{"compound": "monoclinic Ag7AuAlGeSb", "space_group": "#8", "method": "GGA-PBEsol", "ΔEf [eV atom⁻¹]": -0.01}
{"compound": "monoclinic AgAlTe2", "space_group": "#14", "method": "PET-OMat-S (machine-learned potential)", "ΔEf [eV atom⁻¹]": -0.32}
{"compound": "Al4N2PAs", "space_group": "P3m1", "method": "SevenNet-l3i5 (machine-learned potential)", "ΔEf [eV atom⁻¹]": -0.62}
{"compound": "orthorhombic Zr5TiZn6", "space_group": "#65", "method": "r2SCAN+rVV10", "ΔEf [eV atom⁻¹]": -0.31}
{"compound": "monoclinic WMo2Se3Te3", "space_group": "#8", "method": "vdW-DF-cx", "remark": "doubtful: it includes the strain energy of another functional's geometry", "ΔEf [eV atom⁻¹]": -0.33}
{"compound": "monoclinic LaScPd10Ge4", "space_group": "#12", "method": "GGA-PBEsol", "ΔEf [eV atom⁻¹]": -0.65}
{"compound": "monoclinic Sn2GeTeSe3", "space_group": "#8", "method": "r²SCAN", "ΔEf [eV atom⁻¹]": -0.24}
{"compound": "Lu2O3", "space_group": "R-3c", "lab value": "Lu2O3 (Ia-3): formation enthalpy = -452.8 kcal/mol (298 K, combustion calorimetry)", "method": "N12", "remark": "doubtful: it includes the strain energy of another functional's geometry", "ΔEf [eV atom⁻¹]": -3.47}